{"compound": "ZrNiInSe3", "space_group": "Cmcm", "system": "neutral Zr vacancy, 36-atom cell, from the pure elements", "method": "optB88-vdW", "remark": "doubtful: it includes the strain energy of another functional's geometry", "ΔEf [eV]": 4.7}
{"compound": "Cs2Rh2Se3S", "space_group": "Cm", "method": "HSE", "ΔH_mix relative to CsRhSe2 (R-3m) and CsRhS2 (R-3m) [meV atom⁻¹]": 7.135}
{"compound": "LiLa2AuO2Te2", "space_group": "P-4m2, No. 115", "system": "S substituting for O (site 2 of 2), 1 out of 8", "method": "r²SCAN", "remark": "doubtful", "substitution energy [eV]": 3.7}
{"compound": "D022 VPd3", "space_group": "I4/mmm", "method": "MN15-L", "electronic density of states near the Fermi level (within about 0.4 eV) [states/eV per atom]": 0.843, "degree of spin polarisation around EF [%]": 50.85, "maximum local spin moment [μ_B]": 2.237}
{"compound": "Au3ZnSn3", "space_group": "R-3", "system": "(11-20) surface, 7.9 Å film", "method": "r²SCAN", "surface energy γ [J/m²]": 0.5}
{"compound": "Pb4SnSSe4", "space_group": "I4/m", "system": "(100) surface, 9.5 Å film", "method": "HSE", "E_vac − E_VBM [eV]": 4.9}
{"compound": "IrCuAl2", "space_group": "Cmme, No. 67", "system": "Sb substituting for Ir, 1 out of 8", "method": "GGA-PBEsol", "remark": "doubtful: two programs disagree under PBEsol", "substitution energy [eV]": 6.0}
{"compound": "Ca2MnBiO6(010) surface", "space_group": "C2/m, No. 12", "system": "t_film = 11.1 Å", "method": "r²SCAN", "remark": "not the ground state", "surface energy γ [J/m²]": 0.8}
{"compound": "Gd3Ag3Si2Ge", "space_group": "P-62m", "method": "r²SCAN", "Poisson's ratio (Hill)": 0.251, "longitudinal sound velocity vl (polycrystalline) [km/s]": 4.405, "polycrystalline transverse sound velocity [km/s]": 2.541, "Debye temperature from elastic wave velocities [K]": 305.9}
{"compound": "ordered InSe0.5S0.5", "space_group": "Imm2, No. 44", "method": "r²SCAN+D3(BJ)", "calculated minimum direct band gap [eV]": 1.077}
{"compound": "SrAuBi", "space_group": "P-6m2", "system": "(11-20) surface, 9.5 Å film", "method": "GGA-PBEsol", "surface energy γ [J/m²]": 0.7}
{"compound": "NaLi2AcP2", "space_group": "P-3m1, No. 164", "method": "HSE", "calculated HOMO-LUMO gap [eV]": 1.472}
{"compound": "Ca2Pt2Ga", "space_group": "P-1, No. 2", "system": "Li substituting for Ga, 1 out of 6", "method": "r²SCAN", "substitution energy [eV]": 1.1}
{"compound": "Mg3Hf2ZrN6", "space_group": "C2/m, No. 12", "method": "GGA-PBEsol", "formation energy from the elements [eV/atom]": -1.6}
{"compound": "NiPtBi2(11-20) surface", "space_group": "P-3m1, No. 164", "system": "t_film = 4.3 Å", "method": "N12", "electronic density of states near the Fermi level (within about 0.2 eV) [states/eV per atom]": 0.478}
{"compound": "PtInF6", "space_group": "P-1, No. 2", "system": "neutral Li interstitial defect, 32-atom simulation cell, with respect to the elemental phases", "method": "LDA", "remark": "doubtful: it includes the strain energy of another functional's geometry", "ΔEf [eV]": -3.7}
{"compound": "BaAgBiS3(010) surface", "space_group": "P21/m, No. 11", "system": "t_film = 8.2 Å", "method": "r²SCAN", "surface energy γ [J/m²]": 0.5}
{"compound": "PbGe2F6(010) surface", "space_group": "C2/m, No. 12", "system": "t_film = 13.9 Å", "method": "r²SCAN", "E_vac − E_VBM [eV]": 6.1}
{"compound": "MgCdHg3Te5", "space_group": "Cm, No. 8", "system": "As substituting for Te (next to 3 Cd and 1 Hg), 1 out of 15", "method": "optB88-vdW", "remark": "doubtful: it includes the strain energy of another functional's geometry", "substitution energy [eV]": 1.1}
{"compound": "Ti3Ge", "space_group": "I4/mmm, No. 139", "system": "Sn substituting for Ge, 1 out of 9", "method": "r²SCAN", "electronic density of states near the Fermi level (within about 0.4 eV) [states/eV per atom]": 1.017}
{"compound": "HfZrCS", "space_group": "R3m, No. 160", "system": "neutral Hf-site vacancy, 28-atom simulation cell, with respect to the elemental phases", "method": "r²SCAN+SOC", "remark": "doubtful: it includes the strain energy of another functional's geometry", "ΔEf [eV]": 5.0}
{"compound": "Ba2ZnIn3Ga4", "space_group": "P-4m2, No. 115", "system": "neutral Ga-site vacancy (site 3 of 3), 30-atom simulation cell, with respect to the elemental phases", "method": "GGA-PBEsol", "ΔEf [eV]": 1.1}
{"compound": "Hf2TiS5Se", "space_group": "Cm, No. 8", "system": "free-standing 2D crystal, 2 ML", "method": "LDA", "calculated Eg [eV]": 0.3}
{"compound": "MnPd4", "space_group": "I4/m, No. 87", "method": "GGA-PBEsol", "remark": "not the ground state", "total magnetic moment per atom [Bohr magnetons per atom]": 1.0}
{"compound": "Pt4SSe4Te3", "space_group": "Pm, No. 6", "method": "r²SCAN", "electronic density of states near the Fermi level (within about 0.4 eV) [states/eV per atom]": 0.302}
{"compound": "Cu4Ga3FeS8", "space_group": "C2", "method": "GGA-PBEsol", "remark": "doubtful: it relaxed to a cell whose proportions differ from the given one's by over 8%", "atomic volume [Å³/atom]": 18}
{"compound": "GeGa4Se7", "space_group": "Pc, No. 7", "system": "Cl substituting for Se (site 2 of 7), 1 out of 28", "method": "GGA-PBEsol", "calculated largest spacing between adjacent energy levels near the Fermi level [eV]": 1.371, "calculated HOMO-LUMO gap [eV]": 0.000}
{"compound": "Sc4Au2AgGa", "space_group": "R-3m", "system": "neutral Ga-on-Ag antisite, 32-atom cell, from the pure elements", "method": "PET-MAD-S 1.6 (machine-learned potential)", "ΔEf [eV]": -0.7}
{"compound": "YIrSn(001) surface", "space_group": "Pnma, No. 62", "system": "t_film = 11.9 Å", "method": "HSE", "electronic density of states near the Fermi level (within about 0.2 eV) [states/eV per atom]": 0.511}
{"compound": "Au12Ge", "space_group": "Im-3, No. 204", "system": "Cu substituting for Au, 8.33% Cu doping", "method": "r²SCAN+SOC", "electronic density of states near the Fermi level (within about 0.4 eV) [states/eV per atom]": 0.326}
{"compound": "Mo2CoB2(100) surface", "space_group": "Immm, No. 71", "system": "t_film = 9.4 Å", "method": "HSE", "WF [eV]": 4.4}
{"compound": "HfCuGe2(100) surface", "space_group": "P4/nmm, No. 129", "system": "t_film = 7.5 Å", "method": "HSE", "remark": "doubtful: it includes the strain energy of another functional's geometry", "surface energy γ [J/m²]": 1.9}